Simulation summary

Crystal; Space group; System; Functional; Remark; Result; measured
LaCu3; P6_3/mmc; -; DFT-r2SCAN; -; cell volume per atom 18.8 Å3/atom; -
NaYP2O7; P2_1; lithium incorporated on the sodium sublattice (Li_Na), site fraction 1/4; DFT-HSE06; doubtful: the cell isn't fully relaxed; substitution energy 0.02 eV; -
Tl2VCl3F3; Fmm2; -; DFT-HSE06; -; max. atomic spin moment m_s 0.973 Bohr magnetons; -
ZrGaAl2; P4/mmm; hafnium incorporated on the zirconium sublattice (Hf_Zr), site fraction 1/8; DFT-r2SCAN; -; "lattice parameter along the a axis 4.065 angstrom; c-axis lattice parameter 4.088 angstrom; average nearest-neighbor distance at the 12-coordinate dopant site 2.867 angstrom; volume change per atom -0.264 %"; -
Ti4RhPd; P4/mmm; neutral vacancy on the titanium sublattice (V_Ti) (next to 1 Pd, 4 Rh and 9 Ti), 54-atom simulation cell, with respect to the elemental phases; DFT-HSE06; doubtful: it includes the strain energy of another functional's geometry; energy of formation 3.95 eV; -
Sr2Cu2SSeF2; P4mm; neutral vacancy on the fluorine sublattice (V_F), 32-atom simulation cell, with respect to the elemental phases; DFT-HSE06; doubtful: it includes the strain energy of another functional's geometry; energy of formation 6.59 eV; -
K3In2Br5; I4/mmm; neutral In-on-K antisite (site 1 of 2), 30-atom cell; DFT-r2SCAN; -; "computed largest eigenvalue gap in the neighborhood of the Fermi level 1.997 eV; computed HOMO-LUMO energy gap ΔE_HL 1.997 eV"; -
AmCl3; P6_3/m; -; DFT-r2SCAN; doubtful; "density of electronic states g(E) within roughly 0.2 eV on either side of the Fermi level 1.100 states/eV per atom; spin polarization near E_F 100 %"; -
CaMg2AsSb; P3m1; neutral vacancy on the magnesium sublattice (V_Mg) (7-fold site), 45-atom supercell; DFT-r2SCAN; -; "computed largest eigenvalue gap in the neighborhood of the Fermi level 1.482 eV; computed HOMO-LUMO energy gap ΔE_HL 0.000 eV"; -
Mg3Zn3S4Se2; Cm; aluminum incorporated on the zinc sublattice (Al_Zn) (site 1 of 3), 16.7% Al substitution; DFT-HSE06; -; computed HOMO-LUMO energy gap ΔE_HL 0.000 eV; -
half-Heusler ScNiBi; F-43m; lead incorporated on the bismuth sublattice (Pb_Bi), site fraction 1/8; DFT-HSE06; -; computed HOMO-LUMO energy gap ΔE_HL 0.000 eV; -
SrMg3Cu8; P3m1; manganese incorporated on the copper sublattice (Mn_Cu) (next to 6 Cu, 3 Mg and 3 Sr), site fraction 1/24; DFT-r2SCAN; -; "density of electronic states g(E) within roughly 0.4 eV on either side of the Fermi level 0.370 states/eV per atom; spin polarization near E_F -6.35 %; total spin moment per cell 4.166 Bohr magnetons; max. atomic spin moment m_s 4.088 Bohr magnetons"; -
cubic BaSnO3; -; lutetium incorporated on the tin sublattice (Lu_Sn), site fraction 1/8; HISS; -; "computed largest eigenvalue gap in the neighborhood of the Fermi level 4.156 eV; computed HOMO-LUMO energy gap ΔE_HL 0.000 eV; max. atomic spin moment m_s 0.073 Bohr magnetons"; undoped BaSnO3 (perovskite, Pm-3m): band gap 3.1 eV
LaPtPdIn; P63mc; (10-10) surface, 8.0 Å film; DFT-HSE06; -; density of electronic states g(E) within roughly 0.2 eV on either side of the Fermi level 0.475 states/eV per atom; -
half-Heusler VCoGe; -; neutral germanium antisite on the vanadium site (Ge_V), 24-atom simulation cell, with respect to the elemental phases; SevenNet-l3i5 (machine-learned potential); -; energy of formation 0.85 eV; -
K2YSbTe4; P2/m; neutral yttrium antisite on the antimony site (Y_Sb), 32-atom simulation cell, with respect to the elemental phases; DFT-HSE06; doubtful: it includes the strain energy of another functional's geometry; energy of formation -4.26 eV; -
ScInN2; P3m1; -; DFT-PBEsol; -; Debye characteristic temperature from elastic data 383.6 K; -
LiScAuAl; F-43m; (110) surface, 4.5 Å film; N12-SX; -; electron affinity (EA) 2.79 eV; -
Mg2Hf2Ti(110) surface; I4/mmm; slab thickness = 4.2 Å; r2SCAN+SOC; -; density of electronic states g(E) within roughly 0.2 eV on either side of the Fermi level 1.125 states/eV per atom; -
Ta4NbVN6; P-6; neutral V-on-Ta antisite (site 3 of 3), 36-atom cell; r2SCAN+SOC; -; density of electronic states g(E) within roughly 0.4 eV on either side of the Fermi level 0.180 states/eV per atom; -
SrAg4Ge2(100) surface; Cmmm; slab thickness = 6.6 Å; HISS; doubtful: it includes the strain energy of another functional's geometry; surface energy 0.96 J m-2; -
Ti5WGe2Si2(010) surface; Cmmm; slab thickness = 4.4 Å; HISS; doubtful: it includes the strain energy of another functional's geometry; surface energy 1.35 J m-2; -
Ta8Ag3Au; P1; -; DFT-HSE06; -; computed band gap E_g 0.00 eV; -
SrCa2MgAu4; R-3m; (10-10) surface, 7.2 Å film; rMS-RPBEl; -; computed band gap E_g 0.00 eV; -